niobium selenide (Nb₅Se₂) [I4/mmm], (001) surface plane / r2SCAN+rVV10 / surface energy: 0.26 J/m^2
niobium ruthenium boride (NbRuB) [Pmma], (201) surface plane / DFT-r2SCAN / surface energy: 2.99 J/m^2
HgAg₂SiTeSe₃(101) slab [P1] / r2SCAN+rVV10 / surface energy: 0.34 J/m^2
Ra₃Al₅ intermetallic [P6₃/mmc], (0001) surface plane / DFT-r2SCAN / surface energy: 0.44 J/m^2
Cu₇LiP₈N₁₆(114) slab [I4̄] / DFT-r2SCAN (remark: may be polar) / surface energy: 1.74 J/m^2
GeSiTe3 [P-31m], (10-13) surface / r2SCAN+D4 / surface energy: 0.22 J/m^2
Zr₈ON₂(001) slab [C2/m] / DFT-r2SCAN / surface energy: 1.73 J/m^2
OsSi₁₅C₁₆(021) slab [Cm] / DFT-r2SCAN / surface energy: 2.61 J/m^2
Ag2InGaO4 [C2/m], (111) surface / DFT-r2SCAN / surface energy: 0.72 J/m^2
Ta₂TcOs intermetallic [Fm3̄m], (211) surface plane / DFT-r2SCAN / surface energy: 3.02 J/m^2
copper mercury telluride (CuHgTe₂) [I4̄2d], (110) surface plane / r2SCAN+rVV10 / surface energy: 0.44 J/m^2
HfTi₂Al₅ intermetallic [I4/mmm], (116) surface plane / DFT-r2SCAN / surface energy: 1.86 J/m^2